Computed values

tungsten cluster (3 atoms) on SiO2 (α-cristobalite, (101) surface, 4.9 NH2 per nm²) by r2SCAN+rVV10 (remark: the surface is metastable, as it has a lower form; this method missed its lab check; reactions weren't searched for, so a lower one may exist) -> energy of the configuration with broken surface bonds relative to the lowest-energy intact one -0.51 eV
5-atom Cu nucleus on H-terminated Si(111) (1 H per top Si) by r2SCAN+rVV10 (remark: this method missed its lab check; reactions weren't searched for, so a lower one may exist) -> energy of the configuration with broken surface bonds relative to the lowest-energy intact one -1.28 eV
Pd_4 on Ru(0001)-(2×2)-O (0.25 ML, hcp sites) by r2SCAN+rVV10 (remark: the slab's magnetism may be an artefact; this method missed its lab check; reactions weren't searched for, so a lower one may exist) -> energy of the configuration with broken surface bonds relative to the lowest-energy intact one -0.35 eV
3-atom Ir cluster on TiN(111) terminated by a complete O layer at the positions of the next N layer by r2SCAN+rVV10 (remark: an idealized termination; this method missed its lab check; reactions weren't searched for, so a lower one may exist) -> energy of the configuration with broken surface bonds relative to the lowest-energy intact one -0.55 eV